According to r2SCAN, the 119Sn Mössbauer spectrum of ScCdSn [Cmmm] has a Sn isomer shift δ (vs. CaSnO3 or SnO2) of 2.02 mm/s, a Sn Mössbauer ΔEQ of -1.80 mm/s, an EFG tensor eigenvalue Vzz for Sn of 20.9 ×10²¹ V/m² and a (Vxx − Vyy)/Vzz at the Sn site of 0.46. At the r2SCAN level, tin-119 Mössbauer spectra of ScPt2Sn [Cmcm, no. 63] shows a Sn isomer shift δ (vs. CaSnO3 or SnO2) of 1.69 mm/s, a Sn Mössbauer ΔEQ of -1.07 mm/s, an EFG tensor eigenvalue Vzz for Sn of 13.0 ×10²¹ V/m² and a (Vxx − Vyy)/Vzz at the Sn site of 0.03.